Compound, Space group, Case, Functional, Remark, Result
"Zn and Ti co-doped wurtzite AlN (8.33% and 8.33% of cation sites, respectively)", -, "(0001) film, -2% biaxial strain, one Al40Zn4Ti4N48 SQS", DFT (r2SCAN), not checked against measurements, longitudinal sound speed along c at open circuit 10.47 km/s
MoAl4, Cm, -, r2SCAN+rVV10//rev-vdW-DF2, -, harmonic enthalpy of formation at 298 K -0.248 eV/atom
isolated neutral Cl–Fe atom pair, -, for the lowest-energy unrestricted determinant found, scalar-relativistic r2SCAN, -, net number of unpaired spins (0.2 Å apart) 1; net number of unpaired spins (0.25 Å apart) 1; net number of unpaired spins (0.3 Å apart) 1; net number of unpaired spins (0.35 Å apart) 1; net number of unpaired spins (0.4 Å apart) 1; net number of unpaired spins (0.45 Å apart) 1
isolated neutral Fe–Y atom pair, -, "lowest state found, impact parameter b = 0, vs. Ecm", scalar-relativistic PBE0, not checked against measurements, distance of closest approach (at 1000 eV) 0.586 Å; distance of closest approach (at 3000 eV) 0.4066 Å